| crystal | case | functional | remark | dTS(Si-H), breaking bond [Å] | rigid-slab imaginary frequency at the first-order saddle point, given as a positive number [cm⁻¹] | Bader charge on the adsorbate in the transition state (net) [e] | zero-point vibrational energy correction to the forward reaction barrier [eV] |
|---|---|---|---|---|---|---|---|
| bond scission step Si3H8* → SiH3SiH2SiH2* + H* on the Co/Si-terminated (100) facet of CoSi at an initial coverage of 8.5 Cl* per nm² | slab cell with a surface area of 1.17 nm² | rev-vdW-DF2 | the surface itself rearranges; the layer rearranges into a higher form than its reference, and a lower one may exist | 2.25 | 416 | 0.02 | -0.05 |
| the reaction SiH3CH3* → SiH2CH3* + H* on Si-terminated PtSi(011) (axes b < a < c) precovered with 4.4 PF3 per nm² | 1.58 nm² cell | rev-vdW-DF2 | the layer has a lower arrangement that the search missed; counts from the reactant's rearranged layer; the search may have missed a lower arrangement of the layer | 1.73 | 440 | -0.05 | -0.03 |